First-principles data

calcium tin selenide Ca3SnSe4 (P4/mmm), (001) slab
functional: r2SCAN+rVV10
specific surface energy: 0.4 J/m2